Simulation summary

Crystal & Space group & Case & Functional & Remark & Result \\
\hline
the gas-phase dissociative ionization e⁻ + Al(nPr)Cl2 → Al(nPr)Cl⁺ + Cl + 2 e⁻ & - & - & CCSD(T)//ωB97X-D3(BJ) & not checked against measurements & thermodynamic energy threshold E_thr at 0 K 11.69 eV \\
a-SiO2 with a Si-CH3 coverage of 4.1 nm⁻² & - & reaction MoCl5 → MoCl4(CH3)* + Cl* (in which the surface's Si-C bond parts, with what it took from the surface in brackets), 1.45 nm² of surface per supercell & r2SCAN+rVV10 & one patch of a glass that a learned potential made; the slab may have a lower form & Cl–Si separation at the saddle point for the bond that forms 2.63 Å; dTS(Si–C) of the bond cleaved in the reaction 2.36 Å; lower bound on the imaginary frequency of the transition state 125 cm^-1; ZPE contribution to the energy of the transition state measured from the separated reactants 0.00 eV \\
reaction Al(CH3O)* → Al* + CH3O* on Al-terminated Al3Ta(110) & - & - & harmonic transition-state theory on optB88-vdW//rev-vdW-DF2 & the same calculation in rev-vdW-DF2 missed its lab check on barriers; no saddle, as the path falls straight to the products & base-10 logarithm of the forward reaction rate constant in s⁻¹ at 200 °C 10.1; base-10 logarithm of the forward reaction rate constant in s⁻¹ at 300 °C 10.6; base-10 logarithm of the forward reaction rate constant in s⁻¹ at 400 °C 11.0; log10 of the reverse reaction rate per site in s⁻¹ at unit coverages and 300 °C 7.5 \\
*SiH3OCH(CH2N(CH3)2)(CH3) dissociation to *dmap + *SiH3 on the Ni termination of δ-Ni2Si(100) (unit cell with b < a < c) & - & dmap: 1-dimethylamino-2-propoxide & optB88-vdW//rev-vdW-DF2 & not checked against measurements & ΔE_rxn (species adsorbed separately) 0.12 eV \\
Ag & Fm-3m & free-standing 2.04 nm diameter [110] nanowire, 55 atoms per repeat, 300 K, current along the wire & PBEsol on rescaled r2SCAN geometries & not checked against measurements; the k-mesh may miscount a channel & ballistic Landauer conductance 35.7 G₀; ballistic Landauer conductance per cross-sectional area G/A 0.866 ×10¹⁵ S/m²; (G_bal/A)/(G_bal/A)_bulk 0.936; (σ/τ)/(σ/τ)_bulk at equal constant τ 0.787 \\
homogeneous gas-phase silylation step WBr5 + Si2H6 → W(SiH3)Br4 + SiH3Br & - & - & r2SCAN-D4//ωB97X-D3(BJ) & not checked against measurements; strong spin-orbit coupling is left out & ΔH of reaction at 298 K -5.3 kJ/mol \\
hydroxyl-covered monoclinic HfO2(001) with 7.6 bridged OH groups per nm² & - & band of the skeletal bend at OH bonded to two Hf (mixed with the antisymmetric Hf-O stretch of OH bonded to two Hf; bend of OH bonded to two Hf; one mode per cell) at the reacting site before the step O-H* + HfCl4 → O-HfCl3* + HCl, computational cell 1.1 nm² in area & rev-vdW-DF2 & such values missed their lab check in r2SCAN+rVV10; less sure, as it couples to atoms that were held & harmonic wavenumber 510 cm^-1 \\
GaN(0001), with three F for every four top Ga atoms & - & reaction Ga* + F* + Al(CH3)3(g) → Ga(CH3)* + AlF(CH3)2(g) at a top Ga atom (originally bonded to 3 N and 3 F), periodic surface cell, 1.40 nm² in area & RPBE//r2SCAN+rVV10 & not checked against measurements; the polar slab has an unscreened field & ΔE_uptake of the ligand -1.20 eV \\
Ru2Al3 & I4/mmm & 0.2 at.% excess Ru & RPBE + transition-state theory with r2SCAN vibrations & the same calculation in r2SCAN missed its lab check on diffusion in compounds; uses lower magnetic states in which it wasn't relaxed; a lower path may exist & activation energy for net-transport (non-tracer) diffusion of Ru in the basal plane at 300 °C 1.71 eV; log10 of the mass-transport (not tracer) diffusion coefficient of Ru in cm²/s at 100 °C in the basal plane -27.4; log10 of the mass-transport (not tracer) diffusion coefficient of Ru in cm²/s at 300 °C in the basal plane -19.3; log10 of the mass-transport (not tracer) diffusion coefficient of Ru in cm²/s at 400 °C in the basal plane -17.1 \\
isolated O adatom on an unsupported 1T-HfSe2 monolayer & - & - & hybrid DFT (HSE06) & the same atoms are lower as another defect; such values missed their lab check & (0/-2) defect level above the top of the valence band 1.54 eV; (0/-2) defect level below the bottom of the conduction band -0.18 eV; vacuum-referenced (0/-2) charge transition level -4.59 eV \\
lone iridium adatom at an A step on Ir(111) whose edge has zinc in every second site & - & - & transition-state theory on r2SCAN+rVV10 & this method missed its lab check on barriers; the adatom is metastable, as it's lower once it enters or rearranges the surface; the added element's arrangement is assumed; the prefactor is assumed, and may be tenfold off; only a scale, as the barrier is under 3 kT & step-down rate per path via exchange with a step-edge atom at 25 °C 2.1e+11 s⁻¹; step-down rate per path via exchange with a step-edge atom at 100 °C 3.5e+11 s⁻¹; step-down rate per path via exchange with a step-edge atom at 250 °C 6.3e+11 s⁻¹; step-down rate per path via exchange with a step-edge atom at 400 °C 8.7e+11 s⁻¹ \\
corundum (Al2O3) & - & N replacing O paired with Cu at an interstitial site, lowest-energy configuration for each charge state & DD-r2SCAN & not checked against measurements & (+1/0) defect level above the top of the valence band 5.17 eV; pressure coefficient of ε(+1/0) − EV 3 meV/GPa; d[EC − ε(+1/0)]/dP 48 meV/GPa \\
non-crystalline InGaZnO4 formed by cooling at 270 kelvin per picosecond & - & In atom (bonded to 6 O; 2.74 Å from the defect) at interstitial H (charge +1; as a hydroxyl; nearest metals Ga at 2.4 Å, Zn at 2.6 Å, Ga at 2.6 Å, In at 2.7 Å and In at 2.7 Å) & HSE06 on r2SCAN geometries & such values missed their lab check, which had only other elements; a learned potential made the glass & ¹¹⁵In C_Q -157 MHz \\
reaction Rh(EtCp)(chd)* + O* → Rh(chd)* + cyclo[C(CH2CH3)(O)CHCHCHCH]* on Rh(111) & - & chd: 1,3-cyclohexadiene & rev-vdW-DF2 & this method puts whole depositions too far uphill & ΔE_rxn (species adsorbed separately) -1.04 eV \\
reaction GeF(OH)3⁺(g) → Ge(OH)3(g) + F⁺(g) & - & - & ωB97M-V//ωB97X-D3(BJ) & not checked against measurements & ΔE_diss(0 K) 11.48 eV \\
RuSi & Pm-3m, cubic & freestanding 1.24 nm thick membrane with (110) surface orientation, made, 6 monolayers & DFT (r2SCAN) & not checked against measurements & E − E_bulk per atom at 0 K 0.210 eV per atom; excess energy normalized by the nominal surface area at 0 K 1.68 J m⁻² \\